formula; space group; system; functional; remark; formation energy [eV]
FeB-type hafnium monoboride; -; neutral B monovacancy (V_B), B-rich; r2SCAN meta-GGA; -; 3.0
SrRuO3 (SRO); C2221, #20; neutral O monovacancy (V_O), 8c site (0.24, 0.41, 0.72), under O-rich conditions; r2SCAN meta-GGA; -; 3.3
ScNiC2; P4/nmm, #129; neutral Ni monovacancy (V_Ni), Ni-rich; r2SCAN meta-GGA; -; 0.7
MgNi6Ga5; Cmmm, #65; neutral Mg monovacancy (V_Mg), Mg-rich; r2SCAN meta-GGA; ends as Ni on Mg's site beside a vacancy of Ni; 0.9
3R-molybdenum diselenide; -; neutral Se monovacancy (V_Se), Wyckoff position 3a at (0, 0, 0.25), Se-rich limit; r2SCAN+rVV10; -; 3.0
orthorhombic magnesium tin nitride; -; neutral Sn monovacancy (V_Sn), Sn-rich; r2SCAN meta-GGA; -; 5.6
CaAl4O7; C2/c; neutral Ca vacancy, Ca-rich; r2SCAN meta-GGA; -; 11.2
Y5Si4; Pnma, #62; neutral Si monovacancy (V_Si), Wyckoff 8d, x = 0.14, y = 0.04, z = 0.97, silicon-rich growth; r2SCAN meta-GGA; -; 2.5
Ti5Ge3; P63/mcm, #193; neutral Ge monovacancy (V_Ge), Ge-rich; r2SCAN meta-GGA; -; 4.0
alumotantite (aluminum tantalate); -; neutral O monovacancy (V_O), Wyckoff 8d, x = 0.23, y = 0.19, z = 0.08, oxygen-rich growth; r2SCAN meta-GGA; -; 7.0
SrPd2P4; Fddd, #70; neutral P monovacancy (V_P), P-rich; r2SCAN meta-GGA; -; 1.6
ordered Mg0.9375Zn0.0625O; P4/mmm, #123; neutral O monovacancy (V_O), Wyckoff position 4k (0.25, 0.25, 0.5), O-rich limit; r2SCAN meta-GGA; -; 6.6
SrMgSn; Pnma, #62; neutral Sn monovacancy (V_Sn), Sn-rich; r2SCAN meta-GGA; -; 3.2
ordered Ga0.75Al0.25P; I-42m, #121; neutral Ga monovacancy (V_Ga), 4d site (0, 0.5, 0.25), under Ga-rich conditions; r2SCAN meta-GGA; -; 4.8
SrNiIn4; Cmcm, #63; neutral Sr monovacancy (V_Sr), Sr-rich; r2SCAN meta-GGA; -; 2.6
AgZnPO4 (silver zinc phosphate); P21/c, #14; neutral Zn monovacancy (V_Zn), Zn-rich; r2SCAN meta-GGA; ends as Ag on Zn's site beside a vacancy of Ag; 5.1
Ag2MgSnS4; I-4, #82; neutral Ag monovacancy (V_Ag), Wyckoff position 2a at (0, 0, 0), Ag-rich limit; r2SCAN meta-GGA; -; 1.2
alpha-RuP4; P21/c; neutral Ru vacancy, Ru-rich; r2SCAN meta-GGA; -; 4.4
ordered SiSe0.5S1.5; Cm, #8; neutral S monovacancy (V_S), Wyckoff position 2a at (0.12, 0, 0.91), S-rich limit; r2SCAN+rVV10; -; 2.5
LaBiO4; C2/c, #15; neutral O monovacancy (V_O), at (0.16, 0.29, 0.66), Wyckoff 8f, μ_O at the O-rich limit; r2SCAN meta-GGA; -; 1.0
WFe4Pt5; P4/mmm, #123; neutral Fe monovacancy (V_Fe), 2g site at (0, 0, 0.4), under Fe-rich conditions; r2SCAN meta-GGA; -; 1.4
GeV4Se8; I-4m2, #119; neutral Se monovacancy (v_Se), 8i site at (0.27, 0, 0.13), Se-rich conditions; r2SCAN meta-GGA; -; 1.8
L12 LaSn3; Pm-3m; neutral Sn vacancy, Sn-rich; r2SCAN meta-GGA; -; 0.5
Ti4Cu2O; Fd-3m, #227; neutral Ti monovacancy (V_Ti), 16c site (0, 0, 0), under Ti-rich conditions; r2SCAN meta-GGA; -; 2.2